crystal  theory  remark  result
CCH2CHC(ads) → CCHCHC(ads) + H(ads) on the Ru(0001) surface  harmonic transition-state theory on optB88-vdW//rev-vdW-DF2  the same calculation in rev-vdW-DF2 missed its lab check on barriers  log10(k1/s⁻¹), forward step, T = 200 °C 9.3; log10(k1/s⁻¹), forward step, T = 300 °C 10.0; log10(k1/s⁻¹), forward step, T = 400 °C 10.4; log10 kb (s⁻¹ per site, unit coverages) at 300 °C 5.9
the reaction AlH2(N(CH3)2)* → AlH(N(CH3)2)* + H* on Mo(110)  harmonic transition-state theory on RPBE//rev-vdW-DF2  -  log10(k1/s⁻¹), forward step, T = 200 °C 12.7; log10(k1/s⁻¹), forward step, T = 300 °C 12.7; log10(k1/s⁻¹), forward step, T = 400 °C 12.7; reactive sticking coefficient at 300 °C (log10) 0.0